CsKHg<sub>2</sub>F<sub>6</sub> [P6<sub>3</sub>/mmc] by r²SCAN → magnetic moment 0.00 μ_B/atom
CaSiB2O6 [P1] by r²SCAN → magnetic moment 0.00 μ_B/atom
CaTaS<sub>3</sub> [Cmcm] by r²SCAN → magnetic moment 0.05 μ_B/atom
spinel Er<sub>2</sub>MgSe<sub>4</sub> by r2SCAN+rVV10 (remark: 4f moments left out) → magnetic moment 0.00 μ_B/atom
LiVO<sub>3</sub> [C2] by r2SCAN+U → magnetic moment 0.00 μ_B/atom
Ca<sub>2</sub>Os<sub>3</sub>B<sub>5</sub> [C2] by GGA-PBE → magnetic moment 0.00 μ_B/atom
NH4Cl [F-43m] by GGA-PBE → magnetic moment 0.00 μ_B/atom
LaTh2Zn9 [R-3m] by r²SCAN → magnetic moment 0.00 μ_B/atom
W3ReC3 [P63mc] by r2SCAN+rVV10 → magnetic moment 0.00 μ_B/atom
LiVCl<sub>3</sub> [P6<sub>3</sub>22] by PBE+U → magnetic moment 0.00 μ_B/atom
ThRhH<sub>5</sub> [P2<sub>1</sub>] by r²SCAN → magnetic moment 0.00 μ_B/atom
α-GeTe by optB88-vdW → magnetic moment 0.00 μ_B/atom